Computed values

PBEsol+SOC run on cubic KBaSb (F-43m), Si-on-Sb substitution (Si(Sb)), 1 in 8 finished: total magnetization of the cell = 0.983 μ_B, largest atomic spin magnetic moment = 0.163 μ_B, magnitude of the largest atomic orbital magnetic moment = 0.032 μ_B
HSE run on orthorhombic V12RuGe3 (Pmmm), neutral vanadium antisite on the Ge site (site 1 of 2), 32-atom cell finished: mean density of states in a window of roughly ±0.4 eV centred on E_F = 0.647 states/eV per atom
GGA-PBEsol run on tetragonal Zr2RuGa8 (P4/mmm), Sn-on-Ga substitution (Sn(Ga)) (site 2 of 3), 1 in 32 finished: mean density of states in a window of roughly ±0.4 eV centred on E_F = 0.379 states/eV per atom
HSE12 run on hexagonal TaMoRh3Co3 (P-6m2), neutral Rh antisite on the Co site (Rh(Co)), 24-atom cell (remark: doubtful) finished: total magnetization of the cell = 14.3 μ_B
r²SCAN+SOC run on NaBaAgSnSe4 (I-4), (100) surface, 14.8 Å film finished: valence band maximum below the vacuum level = 5.62 eV
r²SCAN run on tetragonal NaMgSb (P4/nmm), Si-on-Sb substitution (Si(Sb)), 1 in 16 finished: lattice parameter a = 4.616 Å, lattice parameter c = 7.645 Å, mean distance between the dopant and its 9 nearest neighbours = 3.027 Å, volumetric strain based on volume per atom = -0.980 %
r²SCAN run on triclinic Pt7Ni4 (P-1) (remark: doubtful) finished: G_Hill = 84.96 GPa, E_Hill = 226.7 GPa, Poisson's ratio ν_H in the Hill approximation = 0.334, longitudinal acoustic velocity (polycrystalline average) = 4.432 km/s, polycrystalline transverse sound velocity = 2.212 km/s, Θ_D (elastic) = 307.2 K
GGA-PBEsol run on Y2Ni3B6 (Cmmm), (010) surface, 4.3 Å film finished: E_vac − E_F = 3.03 eV
HSE run on BaSr3Pd (I4mm), (100) surface, 12.1 Å film finished: mean density of states in a window of roughly ±0.2 eV centred on E_F = 0.573 states/eV per atom
EV93 run on orthorhombic silver antimony sulfide (100) surface (Pnma), 12.3 Å film finished: EA = 4.30 eV
BLYP run on monoclinic Mo3Al8 (C2/m), vanadium-on-Mo substitution (11-fold site), 1 in 9 finished: mean density of states in a window of roughly ±0.4 eV centred on E_F = 0.297 states/eV per atom
r²SCAN+SOC run on Na2ThF6 (P321) (remark: doubtful: it includes the strain energy of another functional's geometry) finished: formation energy from the elements = -3.83 eV/atom
GGA-PBEsol run on trigonal CoCu3In6 (P3m1) finished: lowest q = 0 optical phonon frequency ν_opt (minus sign if imaginary) = 51.42 1/cm
GGA-PBEsol run on hexagonal ScZrSnC (11-20) surface (P-6m2), 5.0 Å film finished: E_vac − E_F = 3.34 eV
MACE-MPA-0 (machine-learned potential) run on orthorhombic NiCu5Al2 (Fddd), Zn-on-Al substitution (Zn(Al)), 1 in 8 finished: substitutional energy = 0.63 eV
r²SCAN run on monoclinic Cs5H4Br (C2/m) finished: formation energy from the elements = -0.62 eV/atom